Simulation summary

monoclinic tungsten diphosphide, under uniaxial strain of -1.5% in the [100] direction by HSE06 → N(E) within ~0.2 eV of EF 0.161 states/eV per atom, elastic strain energy 4.503 meV/atom, uniaxial stress (+ tensile, − compressive) -6.704 GPa
PtRhGe [F-43m] by r2SCAN+SOC → N(E) within ~0.2 eV of EF 0.354 states/eV per atom
In3GaTe4 [R3m] by rVV10 → elastic constant C44 9.52 GPa, polycrystalline Poisson's ratio ν (Hill average) 0.278
Sn2TiSr2BaO9 [P3m1] by HSE06 (remark: doubtful: the cell and its end members may not have kept one structure) → ΔE_mix vs. P-3m1 Ba3TiSn2O9 and P-3m1 Sr3TiSn2O9 2.353 meV/atom
CdPb3Ga4O10 [P1] by CAM-B3LYP → theoretical lowest direct bandgap 6.563 eV
Mo2Ta5 [I4/mmm] by r2SCAN (remark: without LO-TO splitting) → highest phonon wavenumber at q = 0 (without LO–TO splitting) 233 cm⁻¹
AlB3N4 [Cm] by RS-DDH → theoretical lowest direct bandgap 4.797 eV
CuGePO [R3m] by LDA → volume 15.1 A^3/atom